Simulation summary

compound & space group & case & method & remark & heat of formation [eV atom⁻¹] \\
\hline
Co3Fe & Pm-3m & - & GGA-PBEsol & - & 0.03 \\
PbCuPF & P4/mmm & - & GGA-PBE & - & -0.58 \\
Ba3PbTa2O9 & P-3m1 & - & DFT-LDA & doubtful: it includes the strain energy of another functional's geometry & -3.04 \\
In$_{2}$Al$_{2}$SbPAs$_{2}$ & P1 & 67% unlike-species pairs, P1 ordering & r2SCAN+D3(BJ) & doubtful: it includes the strain energy of another functional's geometry & -0.40 \\
HfZrS$_{4}$ & P2/m & - & PBE+D3(BJ) & - & -1.68 \\
Ba3CaP2O & P4/mmm & - & MACE-MPA-0 (machine-learned potential) & - & -1.30 \\
TaWCN & Pmn2$_{1}$ & - & GGA-PBE & doubtful: it includes the strain energy of another functional's geometry & -0.59 \\
HfZrVN$_{3}$ & P-3m1 & - & revPBE & doubtful: it includes the strain energy of another functional's geometry & -1.28 \\
pyrochlore Bi$_{2}$Sn$_{2}$O$_{7}$ & Fd-3m & - & MACE-MPA-0 (machine-learned potential) & - & -1.66 \\
Hg4STe2Se & Pmm2 & - & MACE-MPA-0 (machine-learned potential) & - & -0.17 \\
Fe$_{2}$Co$_{3}$Ni$_{3}$ & P4mm & - & GGA-PBE & - & -0.05 \\
Y2Mn2AlB2 & C2/c & - & GGA-PBE & - & -0.31 \\
InAl3N3As & P3m1 & - & PBE+D3(BJ) & doubtful: it includes the strain energy of another functional's geometry & -0.56 \\
GeSiC2 & P3m1 & - & PBE+D3(BJ) & - & 0.10 \\
Ga$_{2}$SbBr & P-6m2 & - & rev-vdW-DF2 & - & -0.21 \\
In$_{2}$Al$_{2}$GaSb$_{5}$ & C2 & - & DFT-LDA & doubtful: it includes the strain energy of another functional's geometry & -0.12 \\